Formula & Symmetry & Theory & Result \\
\hline
CaFeAl9 & P63/mmc & r²SCAN & average Bader volume per Ca atom 15.1 Å^3; average Bader volume per Fe atom 33.8 Å^3; average Bader volume per Al atom 15.9 Å^3 \\
YPdZn & C2/m & r²SCAN & average Bader volume per Y atom 16.0 Å^3; average Bader volume per Pd atom 24.3 Å^3; average Bader volume per Zn atom 18.2 Å^3 \\
Ba$_3$Sn$_8$Bi & P3m1 & r²SCAN & average Bader volume per Ba atom 29.6 Å^3; average Bader volume per Sn atom 33.2 Å^3; average Bader volume per Bi atom 40.5 Å^3 \\
Ag$_6$Zn$_5$Al & Cmmm & r²SCAN & average Bader volume per Ag atom 18.5 Å^3; average Bader volume per Zn atom 13.1 Å^3; average Bader volume per Al atom 10.4 Å^3 \\
Hf3Ti2Sb3 & P63/mcm & r²SCAN & average Bader volume per Hf atom 17.9 Å^3; average Bader volume per Ti atom 12.1 Å^3; average Bader volume per Sb atom 27.8 Å^3 \\
Bi$_2$CdSe$_4$ & C2/m & r2SCAN+rVV10 & average Bader volume per Bi atom 24.5 Å^3; average Bader volume per Cd atom 18.0 Å^3; average Bader volume per Se atom 31.3 Å^3 \\
vanadium dioxide(M2) & C2/m & r2SCAN+U & average Bader volume per V atom 6.9 Å^3; average Bader volume per O atom 11.4 Å^3 \\
KB3SeO7 & P21/c & r²SCAN & average Bader volume per K atom 20.0 Å^3; average Bader volume per B atom 1.5 Å^3; average Bader volume per Se atom 17.5 Å^3; average Bader volume per O atom 17.1 Å^3 \\
RbNaTcCl$_6$ & P$\bar{3}$1c & r2SCAN+rVV10 & average Bader volume per Rb atom 28.8 Å^3; average Bader volume per Na atom 9.1 Å^3; average Bader volume per Tc atom 12.4 Å^3; average Bader volume per Cl atom 33.6 Å^3 \\
SrAg$_2$In$_4$ & Pnma & r²SCAN & average Bader volume per Sr atom 19.8 Å^3; average Bader volume per Ag atom 23.9 Å^3; average Bader volume per In atom 25.8 Å^3 \\
MgAtBr & C2/m & r2SCAN+rVV10 & average Bader volume per Mg atom 6.4 Å^3; average Bader volume per At atom 51.9 Å^3; average Bader volume per Br atom 38.2 Å^3 \\
Mo$_9$Ni$_7$P$_6$ & P$\bar{1}$ & r²SCAN & average Bader volume per Mo atom 13.4 Å^3; average Bader volume per Ni atom 10.7 Å^3; average Bader volume per P atom 13.4 Å^3 \\
CaFe$_3$F$_9$ & P2$_1$/m & r2SCAN+U & average Bader volume per Ca atom 11.5 Å^3; average Bader volume per Fe atom 9.0 Å^3; average Bader volume per F atom 14.0 Å^3 \\
Ba$_8$Sr$_2$Ca & C2/m & r²SCAN & average Bader volume per Ba atom 58.8 Å^3; average Bader volume per Sr atom 66.7 Å^3; average Bader volume per Ca atom 77.6 Å^3 \\
AuGaSn2 & R3m & r²SCAN & average Bader volume per Au atom 25.6 Å^3; average Bader volume per Ga atom 21.8 Å^3; average Bader volume per Sn atom 24.2 Å^3 \\
barium hexafluorophosphate & P1 & r2SCAN+rVV10 & average Bader volume per Ba atom 22.9 Å^3; average Bader volume per P atom 2.2 Å^3; average Bader volume per F atom 13.6 Å^3 \\
NiAl4 & C2/c & r²SCAN & average Bader volume per Ni atom 27.9 Å^3; average Bader volume per Al atom 11.6 Å^3 \\
V$_4$MoSn & P4/mmm & r²SCAN & average Bader volume per V atom 12.7 Å^3; average Bader volume per Mo atom 18.6 Å^3; average Bader volume per Sn atom 21.9 Å^3 \\
ZrCoNi$_4$ & F$\bar{4}$3m & r²SCAN & average Bader volume per Zr atom 12.6 Å^3; average Bader volume per Co atom 13.1 Å^3; average Bader volume per Ni atom 12.1 Å^3 \\
C$_{24}$H$_{21}$F$_2$NO$_3$ & P1 & r2SCAN+rVV10 & average Bader volume per C atom 9.6 Å^3; average Bader volume per H atom 6.1 Å^3; average Bader volume per O atom 15.4 Å^3; average Bader volume per N atom 13.3 Å^3; average Bader volume per F atom 16.2 Å^3 \\
USbSe$_4$ & C2/m & r2SCAN+rVV10 & average Bader volume per U atom 19.9 Å^3; average Bader volume per Sb atom 22.2 Å^3; average Bader volume per Se atom 33.5 Å^3 \\
Ca5Pt2Ge & I4/mcm & r²SCAN & average Bader volume per Ca atom 16.1 Å^3; average Bader volume per Pt atom 37.8 Å^3; average Bader volume per Ge atom 52.9 Å^3 \\
RbZn$_4$As$_2$P & P4/mmm & r²SCAN & average Bader volume per Rb atom 28.2 Å^3; average Bader volume per Zn atom 14.4 Å^3; average Bader volume per As atom 32.3 Å^3; average Bader volume per P atom 23.1 Å^3 \\
TlSbF$_4$ & P2$_1$/c & r²SCAN & average Bader volume per Tl atom 29.6 Å^3; average Bader volume per Sb atom 17.9 Å^3; average Bader volume per F atom 14.8 Å^3 \\
Sc$_3$Pd$_2$CuIn$_3$ & P$\bar{6}$2m & r²SCAN & average Bader volume per Sc atom 11.7 Å^3; average Bader volume per Pd atom 24.9 Å^3; average Bader volume per Cu atom 16.9 Å^3; average Bader volume per In atom 22.8 Å^3 \\
HfAgAuZn & F$\bar{4}$3m & r²SCAN & average Bader volume per Hf atom 14.1 Å^3; average Bader volume per Ag atom 17.5 Å^3; average Bader volume per Au atom 22.1 Å^3; average Bader volume per Zn atom 15.3 Å^3 \\
Hf$_5$VSb$_2$ & I4/mcm & r²SCAN & average Bader volume per Hf atom 17.9 Å^3; average Bader volume per V atom 19.0 Å^3; average Bader volume per Sb atom 29.9 Å^3 \\
Ni$_9$Sn$_2$Sb & P4/mmm & r²SCAN & average Bader volume per Ni atom 11.6 Å^3; average Bader volume per Sn atom 14.8 Å^3; average Bader volume per Sb atom 16.0 Å^3 \\
K2ThI6 & P-31m & r2SCAN+rVV10 & average Bader volume per K atom 22.7 Å^3; average Bader volume per Th atom 23.0 Å^3; average Bader volume per I atom 57.1 Å^3 \\
Ba$_2$Y$_3$Te$_6$ & C2/m & r2SCAN+rVV10 & average Bader volume per Ba atom 29.2 Å^3; average Bader volume per Y atom 16.9 Å^3; average Bader volume per Te atom 49.2 Å^3 \\
LaCr$_4$Am$_3$O$_{12}$ & Pm & r2SCAN+U & average Bader volume per La atom 16.9 Å^3; average Bader volume per Cr atom 7.3 Å^3; average Bader volume per Am atom 16.6 Å^3; average Bader volume per O atom 11.2 Å^3 \\
CaAg$_2$Au$_4$Sn & R$\bar{3}$m & r²SCAN & average Bader volume per Ca atom 12.2 Å^3; average Bader volume per Ag atom 17.9 Å^3; average Bader volume per Au atom 22.8 Å^3; average Bader volume per Sn atom 17.9 Å^3 \\